{"compound": "O5PuSr2", "space_group": "C2/c", "method": "r²SCAN", "energy of formation [eV per atom]": -3.08}
{"compound": "InY2Zn16", "space_group": "R3m", "method": "r²SCAN", "remark": "metallic, and in good metals electrons carry most of the heat", "bulk over shear modulus": 1.50, "longitudinal sound speed [km/s]": 4.87, "transverse sound speed [km/s]": 2.89, "mean sound speed [km/s]": 3.20, "Debye temperature [K]": 379, "minimum lattice thermal conductivity [W/(m K)]": 0.94}